Calculated properties

We ran MS-PBEl on rhombohedral Pd6TeS5 [No. 155] (remark: doubtful: it includes the strain energy of another functional's geometry) and found that its formation energy referenced to the P63/mmc phases of PdTe and PdS is 25.63 meV atom⁻¹.

We ran PBEsol on a neutral Si-site vacancy in tetragonal CaRhSiN [No. 129] (32-atom cell) and found that its mean density of states in a window of roughly ±0.4 eV centred on E_F is 0.229 states/eV per atom.

When Nb3Ru4In [R-3m] is calculated with LDA, the mean density of states in a window of roughly ±0.4 eV centred on E_F is 1.025 states/eV per atom.

When neutral In on the Sn site in tetragonal In9GaSn2 [No. 123] (24-atom cell) is calculated with LDA, the mean density of states in a window of roughly ±0.4 eV centred on E_F is 0.486 states/eV per atom.

We ran PET-OMat-S (machine-learned potential) on a neutral Ge-site vacancy in monoclinic Sc4GeS2 [No. 11] (28-atom cell, from the pure elements) and found that its E_f is 2.73 eV.

When neutral Sb on the Y site (next to 1 Ge, 2 Sb and 3 Se) in triclinic Y6Ge2SbSe3 [No. 2] (36-atom cell, from the pure elements) is calculated with r2SCAN, the E_f is 3.50 eV.

When the (010) facet of orthorhombic Hg2Zn3S2Te3 [No. 44] (4.2 Å film) is calculated with AM05 (remark: doubtful: it includes the strain energy of another functional's geometry), the surface energy σ is 0.22 J/m2.

We ran LDA on a neutral I vacancy in H6CdI2C2N2O2 [P-1] (30-atom cell) and found that its total magnetization of the cell is 0.935 Bohr magnetons and its largest local magnetic moment (spin contribution) is 0.194 Bohr magnetons.

When orthorhombic In3Sn5 [No. 47] is calculated with rev-vdW-DF2, the mean density of states in a window of roughly ±0.4 eV centred on E_F is 0.525 states/eV per atom.

When the (010) facet of orthorhombic NbV2W3Mo6 [No. 65] (9.4 Å film) is calculated with HSE06, the work function φ is 4.20 eV.

When tetragonal K2TaBr4I2 [No. 139] is calculated with PBEsol, the mean density of states in a window of roughly ±0.4 eV centred on E_F is 0.669 states/eV per atom.

We ran r2SCAN on monoclinic In2GaSb3 [No. 12] (remark: doubtful: it relaxed to a cell whose proportions differ from the given one's by over 8%) and found that its volume per atom is 27.5 Å3/atom.